Calculated properties

LaCoSi (P4/nmm)
functional: LDA
volume: 18.5 A^3/atom

Sn5GeC4 (Cm)
functional: r2SCAN
formation energy per atom: 0.79 eV atom⁻¹

Li-Nb-Ir-Al compound LiNbIrAl (F-43m, cubic)
functional: r2SCAN
volume: 14.5 A^3/atom

Hf4S9SeZr (P3m1, trigonal)
functional: HSE06+D3
volume: 23.1 A^3/atom

Sc3AuGa3Ge2 (scandium gold gallium germanide) (P-62m, hexagonal)
functional: r2SCAN
mean density of states in a window of roughly ±0.2 eV centred on EF: 0.509 states/eV per atom

Hf3Te4 (hafnium telluride) (R-3m, rhombohedral)
functional: rev-vdW-DF2
formation energy per atom: -0.49 eV atom⁻¹

Ta-Nb-V-Fe compound Ta4NbV3Fe4 (P2/m, monoclinic)
functional: LDA
remark: doubtful: it includes the strain energy of another functional's geometry
formation energy per atom: -0.20 eV atom⁻¹

Li8O8SiSn (Amm2, orthorhombic)
functional: HSE06
electron effective mass m*: 0.65 m_0

SbS2 (C2/m), started as C2/m
functional: r²SCAN+D4
remark: doubtful: it includes the strain energy of another functional's geometry
formation energy per atom: -0.32 eV atom⁻¹

La2GaTe (lanthanum gallium telluride) (P4/mmm, tetragonal)
functional: HSE06
formation energy per atom: -1.17 eV atom⁻¹

Fr2CuCl5 (francium copper chloride) (P4/mmm, tetragonal)
functional: mBEEF
magnetic moment: 0.16 μ_B/atom

Nb-Mo-Co compound Nb4Mo2Co7 (R3m, rhombohedral), +3.6% biaxial strain in the (0001) plane
functional: PBEsol
magnetic moment: 0.16 μ_B/atom

GeN4O2SnTi8 (Imm2, orthorhombic), -1.2% biaxial strain in the (001) plane
functional: HSE06
theoretical energy band gap: 0.00 eV

Pt-Al compound Pt2Al (Pmma, orthorhombic)
functional: TASK
mean density of states in a window of roughly ±0.4 eV centred on EF: 0.218 states/eV per atom

MgC2 (magnesium carbide) (P42/mnm, tetragonal), -0.75% biaxial strain in the (110) plane
functional: HSE06
volume: 12.5 A^3/atom

gamma′-Co4N, +2.25% biaxial strain in the (001) plane
functional: r2SCAN
magnetic moment: 1.36 μ_B/atom

Br2GeI2Rb2 (I4/mmm, tetragonal)
functional: HSEsol
theoretical min. direct gap: 1.640 eV
hole eff. mass (directional harmonic avg.): 0.179 m_0

Pd2HfGe2 (palladium hafnium germanide) (I4/mmm, tetragonal)
functional: rVV10
volume: 17.7 A^3/atom

WVS4 (tungsten vanadium sulfide) (Cmm2, orthorhombic)
functional: r²SCAN+D3(BJ)
volume: 17.6 A^3/atom

YSiO (R-3m)
functional: LDA
hole eff. mass (directional harmonic avg.): 0.714 m_0
median optical excitation energy: 3.491 eV

TaTcIrGa (P42/mmc)
functional: PET-OMAD-S (machine-learned potential)
volume: 14.7 A^3/atom

Nb2TiSe6 (niobium titanium selenide) (C2/m, monoclinic)
functional: HSE06+D3(BJ)
theoretical energy band gap: 0.00 eV

BaSrZr2O6 (barium strontium zirconium oxide) (Imm2, orthorhombic), +1% uniaxial strain along [100]
functional: PET-MAD-S 1.6 (machine-learned potential)
strain energy per atom: 0.999 meV/atom
uniaxial tensile stress (negative in compression): 2.225 GPa

Al2BIn3Sb6 (Pmm2, orthorhombic)
functional: r2SCAN
mass per unit volume: 5.242 g/cm^3
average nearest-neighbour interatomic distance: 2.600 Å
lattice parameter a: 4.374 Å
lattice constant b: 13.17 Å
lattice parameter c: 6.267 Å
avg. NN distance at the B site (4 neighbors): 2.414 Å

C8H20AsLiO4 (C2/c), at 3 GPa
functional: LC-ωPBE
theoretical energy band gap: 6.50 eV

C11H17NO3 (P1, triclinic), +1.5% uniaxial strain along [001]
functional: rVV10
lattice parameter a: 5.709 Å
lattice constant b: 6.405 Å
lattice parameter c: 8.459 Å
mass per unit volume: 1.316 g/cm^3
average nearest-neighbour interatomic distance: 1.164 Å
min. H–1NN distance: 1.080 Å

Pd-Al compound Pd7Al3 (C2/m, monoclinic), -1.6% biaxial strain in the (010) plane
functional: MEAM (force field)
volume: 13.6 A^3/atom

In5Ga3Se7S (P3m1)
functional: HSE06+D3
lattice parameter a: 3.898 Å
lattice parameter c: 33.73 Å
mass per unit volume: 5.118 g/cm^3
average nearest-neighbour interatomic distance: 2.557 Å
min. In–1NN distance: 2.608 Å
first-shell In bond distance (max.): 2.781 Å

RuNi6Cu (P4/mmm)
functional: MACE-MPA-0 (machine-learned potential)
volume: 11.5 A^3/atom

HfVO4 (P4/nmm)
functional: PBEsol
mean density of states in a window of roughly ±0.4 eV centred on EF: 0.362 states/eV per atom
spin polarization near the Fermi level: 99.43 %
maximum atom-resolved spin moment: 1.096 μB

HfVSn2S8 (hafnium vanadium tin sulfide) (P3m1, trigonal), +0.5% biaxial strain in the (0001) plane
functional: rev-vdW-DF2
magnetic moment: 0.08 μ_B/atom

hcp Pt (P63/mmc, hexagonal)
functional: PBEsol
mean density of states in a window of roughly ±0.2 eV centred on EF: 1.796 states/eV per atom